Computed values

HSE06 gives N substituting for O (next to 2 Ca and 3 In) in CaIn2O4 (No. 63) (sublattice concentration 1/16) a substitution energy of 5.18 eV.
MVS predicts that Mg2MoInO6 (No. 146) has a largest spin moment on one atom of 0.876 μB.
HSE06 predicts that a neutral Sc-site vacancy (site 4 of 4) in Sc4In2AlN7 (No. 8) (42-atom simulation cell) has a theoretical widest gap near the Fermi level of 2.367 eV and a theoretical gap between filled and empty levels of 0.000 eV.
optB88-vdW gives Al substituting for As in BaSbAs (No. 156) (sublattice concentration 1/9) (remark: doubtful: it includes the strain energy of another functional's geometry) a substitution energy of 0.11 eV.
optB88-vdW gives a 2D form of TaNbAgS4 (remark: doubtful) a work function of 6.01 eV.
PBEsol gives Bi substituting for Te in Sn3Te2S2 (P-1) (1 in 10) a density of states within about 0.4 eV of the Fermi level of 0.360 states/eV per atom.
MACE-MPA-0 (machine-learned potential) predicts that Hf substituting for Ta in LiTaCoGa (No. 216) (sublattice concentration 1/8) has a substitution energy of -0.50 eV.
HSE06 predicts that Li3BrI2 (Imm2) has a theoretical band gap of 5.26 eV.
r2SCAN gives ZrFeCo4 (No. 216) a net moment of 1.43 μB per atom.
r²SCANh gives glaserite-type K3NaMo2O8 (No. 164) a theoretical widest gap near the Fermi level of 6.014 eV and a theoretical gap between filled and empty levels of 6.014 eV.
BEEF-vdW predicts that SrLaAgZn (No. 6) has a density of states within about 0.4 eV of the Fermi level of 1.044 states/eV per atom and an energy of mixing from Sr2AgZn and La2AgZn in the Amm2 structure of 23.67 meV/atom.
r²SCAN+rVV10 gives a 2D form of ScBi4SbTe9 (No. 8) (2-layer) (remark: doubtful) an electron affinity of 4.64 eV.